First-principles data

At the r²SCAN+D3(BJ) level, a substitutional Se impurity at the S site (Se_S) (site 1 of 2) in trigonal Zr3S2Te4 (space group P3m1, No. 156) (with 25% selenium) shows a density of states within about 0.4 eV of the Fermi energy of 0.227 states/eV per atom.